Simulation summary

Task: estimate the PBEsol result for Co₃Sn₂S₂ (R3̄m, rhombohedral).
Answer: magnetic moment 0.13 μB/atom
As measured, it has a saturation moment per atom of 0.124 μB (shandite, single crystal).

Q: What does PBEsol give for corundum vanadium sesquioxide?
A: The magnetic moment is 0.44 μB/atom.

Q: What does rev-vdW-DF2 give for CdCoSn₂O₆ (R3, rhombohedral)?
A: The magnetic moment is 0.30 μB/atom.

Task: estimate the PBE result for a (0 0 1) slab of CrF₂ (chromium(II) fluoride) (P2₁/c, monoclinic) (slab thickness = 11.8 Å).
Answer: magnetic moment 1.33 μB/atom

Q: What does PBEsol give for a (1 1 0) slab of LiVF₄ (I4₁/a, tetragonal) (slab thickness = 5.1 Å)?
A: The magnetic moment is 0.33 μB/atom.

Q: What does r²SCAN give for Fe₂CoNi₂ (I4/mmm, tetragonal)?
A: The magnetic moment is 1.69 μB/atom.

Q: What does PBE give for the (100) surface of PdNi (C2/m) (8.7 Å film)?
A: The magnetic moment is 0.57 μB/atom.

Q: What does WC give for the (0001) surface of hcp Ni (P63/mmc) (8.0 Å film)?
A: The magnetic moment is 0.64 μB/atom.

Task: estimate the PBEsol result for a (112̄0) slab of FePd (iron palladium) (R3̄m, rhombohedral) (slab thickness = 4.0 Å).
Answer: magnetic moment 1.71 μB/atom

Task: estimate the PBE result for a (112̄0) slab of MnB₂ (manganese diboride) (P6/mmm, hexagonal) (slab thickness = 7.5 Å) (remark: not the ground state).
Answer: magnetic moment 0.66 μB/atom

Task: estimate the PBE result for a (1 1 0) slab of half-Heusler MnPtSb (slab thickness = 10.9 Å).
Answer: magnetic moment 1.34 μB/atom

Q: What does PBEsol give for Co₄Pt₂Ni (C2/m, monoclinic)?
A: The magnetic moment is 1.17 μB/atom.